Computed values

C12H19N3O5 (C2) by r2SCAN+rVV10 => volume 8.4 Å3/atom